First-principles data

CaTe(100) (Fm-3m) on a PrBr₃(11-20) (P6₃/m) substrate by r2SCAN+rVV10 with HSE06 band edges (remark: 4f levels left out) => VBO (film − the substrate) 2.79 eV, CBO (film − the substrate) 0.502 eV
Sr₄As₂O(101) (I4/mmm) on a CaAgAs(10-10) (P-62m) substrate by r2SCAN+rVV10 with HSE06 band edges => VBO (film − the substrate) -0.895 eV
NaCl(100) (Fm-3m) on a Ba₃MgNb₂O₉(01-11) (P-3m1) substrate by r2SCAN+rVV10 with HSE06 band edges => VBO (film − the substrate) 0.00875 eV, CBO (film − the substrate) 2.44 eV
SrHfO₃(001) (Pnma) on a CdTe(110) (F-43m) substrate by r2SCAN+rVV10 with HSE06 band edges => VBO (film − the substrate) -2.44 eV, CBO (film − the substrate) 2.01 eV